First-principles data

We ran DD-PBE0 on HSE06 geometries on the Ga-Ti pair (Ga<sub>Mg</sub>–Ti<sub>Mg</sub>) in MgO (charge 0, spin 1/2, about C2v symmetry, nucleus: Mg with 6 O at 2.01 to 2.12 Å, 5.0 Å from the atom with the most spin, mean of 2 alike) (remark: this charge is never the stable one) and found that its ²⁵Mg NQCC is -5.18 MHz and its integrated spin magnetization in the atom's Voronoi volume is -0.001 electrons.